Computed values

With a mean-field microkinetic model on rev-vdW-DF2 (worse than guessing on published processes), we obtain for O3-based thermal ALD of ruthenium from [Ru(acac)2(CO)2] on Ru(10-15) (doses: 10 Pa for 2 s then 100 Pa for 10 s, with 5 s purges, acac: acetylacetonate) (remark: this model missed its lab check; every site acts as a step edge in the model; the precursor already loosens a ligand as it lands; the model has no sink for the precursor's carbon, so any that stays limits growth; saturation is unsure, as dense layers rebuild the surface; self-limited growth, with solid RuO2 favoured) a net Ru growth per cycle (100 °C) of 0.84 atoms/nm².

With a mean-field microkinetic model on RPBE//rev-vdW-DF2 (worse than guessing on published processes), we obtain for RuSi growth by thermal ALD on CsCl-type RuSi(110) with Ru/Si termination ([RuCl2(CO)3]2 pulsed first, SiH2I2 second) (doses: 10 Pa for 2 s then 100 Pa for 10 s, with 5 s purges) (remark: this model missed its lab check; growth from the precursor alone may be false; the model has no sink for the precursor's carbon, so any that stays limits growth; some by-products' volatility is assumed; unlimited, CVD-like growth from an endless supply of gas, off the film's composition; the amount may depend on the film's assumed reach) a net Ru growth per cycle (400 °C) of 33 atoms/nm² and a net Si growth per cycle (400 °C) of 49 atoms/nm².